Formula, Symmetry, System, Method, Remark, Result
c-diindium trioxide, -, "silicon incorporated on the indium sublattice adjacent to a missing indium atom, C1-symmetric defect with net charge -2", PBEsol at r²SCAN's lattice, -, average distance between the defect Si atom and 4 neighboring O atoms 1.685 Å
monoclinic zirconium(IV) oxide, #14, "gallium incorporated on the zirconium sublattice adjacent to silicon incorporated on the zirconium sublattice, C1-symmetric defect with net charge -1", DFT-r2SCAN, -, average distance between the defect Si atom and 4 neighboring O atoms 1.659 Å; total magnetic moment (spin contribution) 0 μB
wurtzite zinc monoxide, -, "lithium incorporated on the zinc sublattice adjacent to silicon incorporated on the zinc sublattice, charge state +1, Cs symmetry", DFT-r2SCAN, further local modes may be missing, average distance between the defect Si atom and 4 neighboring O atoms 1.661 Å; average distance between the defect Li atom and 3 neighboring O atoms 1.933 Å; total magnetic moment (spin contribution) 0 μB
cubic yttrium sesquioxide, -, "calcium incorporated on the yttrium sublattice adjacent to silicon incorporated on the yttrium sublattice, C1-symmetric defect with net charge 0", PBEsol at r²SCAN's lattice, -, average distance between the defect Si atom and 4 neighboring O atoms 1.699 Å